Simulation summary

With r²SCAN, we obtain for monoclinic Lu$_{3}$BO$_{6}$ [P2$_{1}$/c, no. 14] a volume of 12 Å³/atom. With r²SCAN+U, we obtain for hexagonal ScFeZn$_{2}$O$_{5}$ [P6$_{3}$/mmc, no. 194] an energy of formation of -2.3 eV/atom.